Q: What does BEEF-vdW give for Mg4SnC2Sb (P-6m2)?
A: The mean density of states in a window of roughly ±0.2 eV centred on EF is 0.737 states/eV per atom.

Task: estimate the HSE result for tetragonal NiCaGeH (P4/nmm, tetragonal).
Answer: mean density of states in a window of roughly ±0.2 eV centred on EF 0.253 states/eV per atom

Q: What does SCAN give for cubic PtAgAs (F-43m, cubic)?
A: The mean density of states in a window of roughly ±0.2 eV centred on EF is 0.446 states/eV per atom and the ⟨vF⟩ is 7.520 10⁵ m/s.

Task: estimate the GGA-PBEsol result for rhombohedral In2Hf2N (R-3m, rhombohedral) (at a pressure of 8 GPa).
Answer: mean density of states in a window of roughly ±0.2 eV centred on EF 0.363 states/eV per atom

Task: estimate the DFT-LDA result for rhombohedral In4N2PAs (R3m, rhombohedral).
Answer: mean density of states in a window of roughly ±0.2 eV centred on EF 0.147 states/eV per atom

Q: What does rMS-RPBEl give for rhombohedral Al3MoSc2 (R-3m, rhombohedral)?
A: The mean density of states in a window of roughly ±0.2 eV centred on EF is 0.741 states/eV per atom.

Q: What does GGA-PBEsol give for orthorhombic Ca2Si3 (Immm, orthorhombic)?
A: The mean density of states in a window of roughly ±0.2 eV centred on EF is 0.469 states/eV per atom, the direction-averaged Drude plasma frequency is 5.828 eV and the bulk resistivity × MFP, directional mean is 11.27 10⁻¹⁶ Ω m².

Task: estimate the r²SCAN result for B2 MnNi (+3% [111] uniaxial strain).
Answer: mean density of states in a window of roughly ±0.2 eV centred on EF 0.520 states/eV per atom, ⟨vF⟩ 4.259 10⁵ m/s, spin polarization near the Fermi level -38.48 %, largest local magnetic moment (spin contribution) 3.896 Bohr magnetons, energy relative to the unstrained structure 9.798 meV/atom and σ (uniaxial, tension positive) 8.106 GPa

Q: What does WC give for AlB2-type HfB2 (P6/mmm, hexagonal) (+3% [11-20] uniaxial strain, lateral dimensions fixed)?
A: The mean density of states in a window of roughly ±0.2 eV centred on EF is 0.100 states/eV per atom.

Q: What does HSE give for PtNiCuAl3 (P3m1) (-1.2% uniaxial strain along [1-100])?
A: The mean density of states in a window of roughly ±0.2 eV centred on EF is 0.193 states/eV per atom and the σ (uniaxial, tension positive) is -2.146 GPa.

Q: What does PBEsol+SOC give for Heusler SnCo2Mn ([110]–[001] shear strain: +2.25%)?
A: The mean density of states in a window of roughly ±0.2 eV centred on EF is 0.334 states/eV per atom, the largest local magnetic moment (spin contribution) is 3.165 Bohr magnetons and the largest orbital moment magnitude on any atom is 0.034 Bohr magnetons.
Experimentally, unstrained SnCo2Mn (L2_1, Fm-3m) has an ordered moment of 4 μB (for Mn).

Task: estimate the DFT-LDA result for tetragonal AuSbSn (P4/nmm, tetragonal).
Answer: mean density of states in a window of roughly ±0.2 eV centred on EF 0.484 states/eV per atom

Q: What does SCAN+rVV10 give for orthorhombic Nb2TiWC4 (Pmm2, orthorhombic) (cell parameters taken from WTiMo2C4)?
A: The mean density of states in a window of roughly ±0.2 eV centred on EF is 0.485 states/eV per atom.

Q: What does DFT-LDA give for rhombohedral SnTe2 (R-3m, rhombohedral)?
A: The mean density of states in a window of roughly ±0.2 eV centred on EF is 0.700 states/eV per atom and the ⟨vF⟩ is 4.931 10⁵ m/s.

Q: What does LAK give for cubic InPd (Pm-3m, cubic)?
A: The mean density of states in a window of roughly ±0.2 eV centred on EF is 0.326 states/eV per atom and the ⟨vF⟩ is 10.86 10⁵ m/s.

Task: estimate the r²SCAN result for Ba3InO (Pm-3m).
Answer: mean density of states in a window of roughly ±0.2 eV centred on EF 0.940 states/eV per atom, G_VRH 15.88 GPa, Young's modulus (Voigt–Reuss–Hill average) 41.40 GPa, elastic stiffness c11 51.86 GPa, elastic stiffness c12 26.75 GPa and elastic stiffness c44 18.58 GPa

Task: estimate the BEEF-vdW result for tetragonal LuAsTe (P4/nmm, tetragonal).
Answer: mean density of states in a window of roughly ±0.2 eV centred on EF 0.360 states/eV per atom

Q: What does r2SCAN+D4 give for rhombohedral GaAgSSe (R3m, rhombohedral)?
A: The mean density of states in a window of roughly ±0.2 eV centred on EF is 0.465 states/eV per atom.

Q: What does r²SCAN give for rhombohedral Zn3PdCa2 (R-3m, rhombohedral)?
A: The mean density of states in a window of roughly ±0.2 eV centred on EF is 0.553 states/eV per atom, the direction-averaged Drude plasma frequency is 5.965 eV, the intraband plasma frequency ωp (E ∥ ab) is 6.175 eV, the ωp ∥ c is 5.521 eV, the bulk resistivity × MFP, directional mean is 10.22 10⁻¹⁶ Ω m² and the basal-plane ρλ is 9.628 10⁻¹⁶ Ω m².

Q: What does HSE give for orthorhombic Sc2C (Pnnm, orthorhombic)?
A: The mean density of states in a window of roughly ±0.2 eV centred on EF is 0.255 states/eV per atom.

Q: What does r²SCAN give for tetragonal Cu3Ag2Ta (P4mm, tetragonal) (at a pressure of 4 GPa)?
A: The mean density of states in a window of roughly ±0.2 eV centred on EF is 0.483 states/eV per atom.

Q: What does r²SCAN give for Pd3Si2 (R-3m)?
A: The mean density of states in a window of roughly ±0.2 eV centred on EF is 0.426 states/eV per atom.

Q: What does r²SCAN give for trigonal Mo3Ru2Nb4 (P-3m1, trigonal)?
A: The mean density of states in a window of roughly ±0.2 eV centred on EF is 0.589 states/eV per atom.

Q: What does HSE give for tetragonal InPd5As (P4/mmm, tetragonal)?
A: The mean density of states in a window of roughly ±0.2 eV centred on EF is 0.127 states/eV per atom.

Q: What does GGA-PBEsol give for tetragonal PbHgCuAgSe4 (I-4, tetragonal)?
A: The mean density of states in a window of roughly ±0.2 eV centred on EF is 0.286 states/eV per atom, the G_VRH is 14.10 GPa, the Young's modulus (Voigt–Reuss–Hill average) is 38.97 GPa, the elastic stiffness c11 is 67.38 GPa, the elastic stiffness c12 is 50.94 GPa and the elastic stiffness c13 is 49.37 GPa.

Q: What does MS-PBEl give for orthorhombic AuTa (Pmmn, orthorhombic)?
A: The mean density of states in a window of roughly ±0.2 eV centred on EF is 0.475 states/eV per atom and the ⟨vF⟩ is 4.325 10⁵ m/s.

Task: estimate the vdW-DF3-opt1 result for Ti2MoRu (Fm-3m).
Answer: mean density of states in a window of roughly ±0.2 eV centred on EF 0.957 states/eV per atom and ⟨vF⟩ 4.806 10⁵ m/s

Q: What does rVV10 give for orthorhombic PtTe5 (Cmmm, orthorhombic) (at a pressure of 4.5 GPa)?
A: The mean density of states in a window of roughly ±0.2 eV centred on EF is 0.383 states/eV per atom.

Q: What does OFR2 give for rhombohedral AlPtSr2 (R3m, rhombohedral)?
A: The mean density of states in a window of roughly ±0.2 eV centred on EF is 0.830 states/eV per atom and the ⟨vF⟩ is 4.157 10⁵ m/s.

Q: What does HSE give for tetragonal AlRh2Ta (P4/mmm, tetragonal)?
A: The mean density of states in a window of roughly ±0.2 eV centred on EF is 0.344 states/eV per atom and the ⟨vF⟩ is 8.754 10⁵ m/s.

Task: estimate the GGA-PBEsol result for Mn3Pt2 (P4/mmm) (+2% uniaxial strain along [100]) (remark: not the ground state; doubtful).
Answer: mean density of states in a window of roughly ±0.2 eV centred on EF 0.765 states/eV per atom, spin polarization near the Fermi level 13.84 %, largest local magnetic moment (spin contribution) 3.759 Bohr magnetons, energy relative to the unstrained structure 2.654 meV/atom and σ (uniaxial, tension positive) 2.941 GPa

Q: What does WC give for Zr2SnN (R-3m)?
A: The mean density of states in a window of roughly ±0.2 eV centred on EF is 0.493 states/eV per atom and the ⟨vF⟩ is 5.650 10⁵ m/s.